Computed values

r2SCAN predicts that dissolved Ta in RuSi (Pm-3m) (rich limits set by the pure elements or spontaneous vacancies, ignoring other compounds) (remark: this method missed its lab check; may not be converged with the cell's size; this route is in doubt) has an equilibrium activation energy of diffusion by Si vacancies, from its most stable site (Ru-rich) of 4.33 eV and an equilibrium activation energy of diffusion by Si vacancies, from its most stable site (Si-rich) of 4.67 eV.